DFT results

Calculations on amorphous Co67B28C5 with r²SCAN (remark: a learned potential made the glass) yield a harmonic specific heat at 500 K of 0.535 J/(g K) and a harmonic specific heat at 600 K of 0.548 J/(g K).
With r2SCAN+rVV10, we obtain for amorphous Si oxynitride with 19% N (remark: a learned potential made the glass) a harmonic specific heat at 500 K of 0.967 J/(g K) and a harmonic specific heat at 600 K of 1.03 J/(g K).
Calculations on glassy B-Al-Mg-Si-O-N (cation ratio B:Al:Mg:Si = 54:28:13:5, N/(N+O) = 0.25) with r2SCAN+rVV10 (remark: a learned potential made the glass) yield a harmonic specific heat at 500 K of 1.14 J/(g K) and a harmonic specific heat at 600 K of 1.22 J/(g K).
With r2SCAN+rVV10, we obtain for glassy Ge–As–Te (34 at.% Ge, 32 at.% As and 34 at.% Te) (remark: a learned potential made the glass) a harmonic specific heat at 500 K of 0.267 J/(g K) and a harmonic specific heat at 600 K of 0.268 J/(g K).
With r²SCAN, we obtain for amorphous Ti47Zr27Al26 (remark: a learned potential made the glass; some cells are partly ordered) a harmonic specific heat at 100 K of 0.258 J/(g K), a harmonic specific heat at 150 K of 0.343 J/(g K), a harmonic specific heat at 200 K of 0.387 J/(g K), a harmonic specific heat at 250 K of 0.411 J/(g K), a harmonic specific heat at 300 K of 0.425 J/(g K) and a harmonic specific heat at 400 K of 0.440 J/(g K).
With r2SCAN+rVV10, we obtain for glassy As–Te–Se (30 at.% As, 59 at.% Te and 11 at.% Se) (remark: a learned potential made the glass) a harmonic specific heat at 500 K of 0.232 J/(g K) and a harmonic specific heat at 600 K of 0.232 J/(g K).
With r2SCAN+rVV10, we obtain for glassy SbTeSe (atomic ratio Sb:Te:Se = 60:10:30) (remark: a learned potential made the glass) a harmonic specific heat at 500 K of 0.225 J/(g K) and a harmonic specific heat at 600 K of 0.226 J/(g K).
Calculations on glassy silicon zinc oxide (Zn/(Si+Zn) = 0.23) with r2SCAN+rVV10 (remark: a learned potential made the glass; the cells have voids) yield a harmonic specific heat at 100 K of 0.263 J/(g K), a harmonic specific heat at 150 K of 0.394 J/(g K), a harmonic specific heat at 200 K of 0.501 J/(g K), a harmonic specific heat at 250 K of 0.590 J/(g K), a harmonic specific heat at 300 K of 0.664 J/(g K) and a harmonic specific heat at 400 K of 0.776 J/(g K).
Calculations on glassy TaAlTiOx (Ta:Al:Ti = 65:27:8) with r2SCAN+rVV10 (remark: a learned potential made the glass) yield a harmonic specific heat at 100 K of 0.139 J/(g K), a harmonic specific heat at 150 K of 0.210 J/(g K), a harmonic specific heat at 200 K of 0.267 J/(g K), a harmonic specific heat at 250 K of 0.312 J/(g K), a harmonic specific heat at 300 K of 0.346 J/(g K) and a harmonic specific heat at 400 K of 0.392 J/(g K).
Calculations on glassy SiBOx (Si:B = 72:28) with r2SCAN+rVV10 (remark: a learned potential made the glass; the cells have voids) yield a harmonic specific heat at 100 K of 0.277 J/(g K), a harmonic specific heat at 150 K of 0.426 J/(g K), a harmonic specific heat at 200 K of 0.556 J/(g K), a harmonic specific heat at 250 K of 0.667 J/(g K), a harmonic specific heat at 300 K of 0.763 J/(g K) and a harmonic specific heat at 400 K of 0.913 J/(g K).
Calculations on non-crystalline Zr–Ni (66.7 at.% Zr and 33.3 at.% Ni) with r²SCAN (remark: a learned potential made the glass) yield a harmonic specific heat at 100 K of 0.221 J/(g K), a harmonic specific heat at 150 K of 0.264 J/(g K), a harmonic specific heat at 200 K of 0.282 J/(g K), a harmonic specific heat at 250 K of 0.292 J/(g K), a harmonic specific heat at 300 K of 0.297 J/(g K) and a harmonic specific heat at 400 K of 0.303 J/(g K).
With r2SCAN+rVV10, we obtain for glassy GaMgOx (Ga:Mg = 71:29) (remark: a learned potential made the glass) a harmonic specific heat at 500 K of 0.663 J/(g K) and a harmonic specific heat at 600 K of 0.687 J/(g K).
Calculations on amorphous Al68Ti19Ba13 oxide with r2SCAN+rVV10 (remark: a learned potential made the glass) yield a harmonic specific heat at 500 K of 0.770 J/(g K) and a harmonic specific heat at 600 K of 0.806 J/(g K).
With r2SCAN+rVV10, we obtain for glassy GeTe (atomic ratio Ge:Te = 10:90) (remark: a learned potential made the glass) a harmonic specific heat at 100 K of 0.171 J/(g K), a harmonic specific heat at 150 K of 0.188 J/(g K), a harmonic specific heat at 200 K of 0.194 J/(g K), a harmonic specific heat at 250 K of 0.198 J/(g K), a harmonic specific heat at 300 K of 0.200 J/(g K) and a harmonic specific heat at 400 K of 0.202 J/(g K).
Calculations on glassy As–Te–Se (5 at.% As, 28 at.% Te and 67 at.% Se) with r2SCAN+rVV10 (remark: a learned potential made the glass) yield a harmonic specific heat at 500 K of 0.266 J/(g K) and a harmonic specific heat at 600 K of 0.267 J/(g K).
Calculations on glassy TiTaAlOx (Ti:Ta:Al = 53:36:11) with r2SCAN+rVV10 (remark: a learned potential made the glass) yield a harmonic specific heat at 500 K of 0.533 J/(g K) and a harmonic specific heat at 600 K of 0.554 J/(g K).
With r2SCAN+rVV10, we obtain for glassy HfZrLaOx (Hf:Zr:La = 61:21:18) (remark: a learned potential made the glass) a harmonic specific heat at 500 K of 0.356 J/(g K) and a harmonic specific heat at 600 K of 0.367 J/(g K).
Calculations on glassy Sb–Te–S (21 at.% Sb, 18 at.% Te and 61 at.% S) with r2SCAN+rVV10 (remark: a learned potential made the glass) yield a harmonic specific heat at 500 K of 0.356 J/(g K) and a harmonic specific heat at 600 K of 0.359 J/(g K).
With r2SCAN+rVV10, we obtain for glassy Si-Ba-Al-O-N (cation ratio Si:Ba:Al = 75:15:10, N/(N+O) = 0.16) (remark: a learned potential made the glass; the cells have voids) a harmonic specific heat at 100 K of 0.218 J/(g K), a harmonic specific heat at 150 K of 0.335 J/(g K), a harmonic specific heat at 200 K of 0.433 J/(g K), a harmonic specific heat at 250 K of 0.516 J/(g K), a harmonic specific heat at 300 K of 0.585 J/(g K) and a harmonic specific heat at 400 K of 0.688 J/(g K).
With r²SCAN, we obtain for amorphous Mo57W43 (remark: a learned potential made the glass; some cells are partly ordered) a harmonic specific heat at 100 K of 0.125 J/(g K), a harmonic specific heat at 150 K of 0.154 J/(g K), a harmonic specific heat at 200 K of 0.167 J/(g K), a harmonic specific heat at 250 K of 0.173 J/(g K), a harmonic specific heat at 300 K of 0.177 J/(g K) and a harmonic specific heat at 400 K of 0.181 J/(g K).
Calculations on glassy TiNbBiSiOx (Ti:Nb:Bi:Si = 58:23:14:5) with r2SCAN+rVV10 (remark: a learned potential made the glass) yield a harmonic specific heat at 100 K of 0.198 J/(g K), a harmonic specific heat at 150 K of 0.305 J/(g K), a harmonic specific heat at 200 K of 0.389 J/(g K), a harmonic specific heat at 250 K of 0.452 J/(g K), a harmonic specific heat at 300 K of 0.499 J/(g K) and a harmonic specific heat at 400 K of 0.560 J/(g K).
With r2SCAN+rVV10, we obtain for glassy Al-Si-O-N (cation ratio Al:Si = 88:12, N/(N+O) = 0.16) (remark: a learned potential made the glass) a harmonic specific heat at 100 K of 0.214 J/(g K), a harmonic specific heat at 150 K of 0.385 J/(g K), a harmonic specific heat at 200 K of 0.539 J/(g K), a harmonic specific heat at 250 K of 0.668 J/(g K), a harmonic specific heat at 300 K of 0.771 J/(g K) and a harmonic specific heat at 400 K of 0.916 J/(g K).
With r2SCAN+rVV10, we obtain for glassy SiAlBOx (Si:Al:B = 49:26:25) (remark: a learned potential made the glass) a harmonic specific heat at 100 K of 0.279 J/(g K), a harmonic specific heat at 150 K of 0.435 J/(g K), a harmonic specific heat at 200 K of 0.569 J/(g K), a harmonic specific heat at 250 K of 0.683 J/(g K), a harmonic specific heat at 300 K of 0.779 J/(g K) and a harmonic specific heat at 400 K of 0.927 J/(g K).
With r2SCAN+rVV10, we obtain for glassy Sn–Se (15 at.% Sn and 85 at.% Se) (remark: a learned potential made the glass) a harmonic specific heat at 500 K of 0.289 J/(g K) and a harmonic specific heat at 600 K of 0.290 J/(g K).